## gaseous tris(trimethylsilyl)antimony (Sb(SiMe3)3), Sb atom (bonded to 3 Si), single molecule in vacuum
PBEsol ΔSCF on r2SCAN+rVV10 geometries results
remark: its lab check passed, but lacked some of these elements; its calibration, in a metal, may not carry over
Sb 3d5/2 core-electron binding energy (CEBE) relative to vacuum after calibration to a single measured line: 533.05 eV

## Ir/Ir(111), single adatom at a B-type step with alternating Ir and Ta edge atoms
transition-state theory on RPBE with r2SCAN+rVV10's prefactor results
remark: the same calculation in r2SCAN+rVV10 missed its lab check on barriers; the added element's arrangement is assumed
rate constant k(25 °C) per path for terrace hops: 45000 s⁻¹
rate constant k(100 °C) per path for terrace hops: 1.6e+06 s⁻¹
rate constant k(250 °C) per path for terrace hops: 9.8e+07 s⁻¹
rate constant k(400 °C) per path for terrace hops: 9.4e+08 s⁻¹

## hydrogenated amorphous silicon (a-Si:H) containing 10% hydrogen (H12Si108 supercell), reaction Si-Si + H2 → Si-H + H-Si of one molecule with one Si-Si bond, selected typical bond: 2.36 Å, target Si coordination: 4 Si, leaving Si coordination: 4 Si, angles to the bond at the leaving atom: 88°, 102°, 111°
r2SCAN+rVV10 results
remark: barely checked against measurements; a learned potential made the glass; other bonds change too; some cells of the glass have a lower form; probably about 0.2 eV too low, to judge by coupled cluster on molecules
reaction barrier measured from the free molecule and the empty glass: 2.00 eV

## alpha-quartz SiO2 (P3_221), pair made of Mg incorporated on the Si sublattice and a vacancy on the O sublattice, q = -2
r2SCAN meta-GGA results
remark: such values missed their lab check
ΔEB(O 1s) w.r.t. perfect bulk (initial-state approx., 1 atom, 2.2 Å from defect center): -4.02 eV
oxygen 1s initial-state core-level shift (CLS) in binding energy with respect to the pristine crystal, for the one atom with the lower value among 2 inequivalent types 2.3 Å from the center of the defect: -3.97 eV
initial-state chemical shift of the oxygen 1s binding energy, referenced to the perfect lattice, for the atom with the higher value of 2 distinct kinds lying 2.3 Å from the centre of the defect: -3.89 eV
ΔEB(O 1s) w.r.t. perfect bulk (initial-state approx., 1 atom, 3.0 Å from defect center): -2.24 eV
ΔEB(O 1s) w.r.t. perfect bulk (initial-state approx., 1 atom, 3.2 Å from defect center): -2.14 eV
oxygen 1s initial-state core-level shift (CLS) in binding energy with respect to the pristine crystal, for the one atom with the lower value among 2 inequivalent types 3.3 Å from the center of the defect: -2.05 eV

## gas-phase dissociative electron attachment e⁻ + Nb(NEt2)3 → Nb(NEt2)2⁻ + NEt2
ωB97M-V//ωB97X-D3(BJ) results
remark: not checked against measurements
0 K thermochemical limit for the reaction: 2.99 eV

## monoclinic HfO2 (P2_1/c), pair made of Si incorporated on the Hf sublattice and a H interstitial defect, charge state 0, total spin 1/2, approximate point group C1
DD-PBE0 on HSE06 geometries results
remark: this charge is never the stable one
total hydrogen spin population: 0.23 electrons
total hafnium spin population: 0.03 electrons
total oxygen spin population: 0.36 electrons
total silicon spin population: 0.38 electrons

## amorphous In-Ga oxide (In:Ga = 1:5), In atom (bonded to 6 O; 2.57 Å from the defect) at interstitial H (charge +1; as a hydroxyl; nearest metals In at 2.4 Å, Ga at 2.5 Å, In at 2.6 Å, Ga at 3.0 Å and Ga at 3.4 Å)
r2SCAN meta-GGA results
remark: such values missed their lab check, which had only other elements; a learned potential made the glass
C_Q(¹¹⁵In): 160 MHz
quadrupolar asymmetry parameter ηQ: 0.29

## amorphous mixed oxide of indium, gallium and zinc in the atomic proportions 5:1:3, O atom (bonded to 3 In; 3.00 Å from the defect) at an O vacancy (charge +2; the missing O was bonded to 3 In; nearest metals In at 2.3 Å, In at 2.6 Å, In at 2.6 Å, Zn at 2.9 Å and In at 2.9 Å)
HSE06 on r2SCAN geometries results
remark: such values missed their lab check; a learned potential made the glass
NQCC C_Q for ¹⁷O: 3.76 MHz

## gas-phase elimination of an atomic bromine anion from SiClBr3⁻ to leave SiClBr2
ωB97M-V//ωB97X-D3(BJ) results
remark: not checked against measurements
fragmentation energy at 0 K: 1.70 eV

## aqueous cleavage of the Si-O bond of Si(CH2SiH3)(OH)2-OSiH3 (a cluster model of a low-k film or a silane's monolayer) by OH⁻, microsolvated by 3 extra waters, 1 mol/L etchant, associative route
B3LYP-D4/C-PCM results
remark: this method missed its lab check
free energy difference at 25 °C between the two points that fix the ωB97M-V barrier (upper minus lower): 77.5 kJ mol⁻¹

## gas-phase dissociation Ru(MeCp)2 → Ru(MeCp) + MeCp
B2GP-PLYP-D3(BJ)//ωB97X-D3(BJ) results
remark: not checked against measurements
bond strength (BDE, 0 K): 6.29 eV

## gas-phase reaction SnH3Ph → SnH3 + Ph
r2SCAN-D4//PBE0-D3(BJ) results
remark: not checked against measurements
bond dissociation enthalpy, ΔH_298: 292.9 kJ mol⁻¹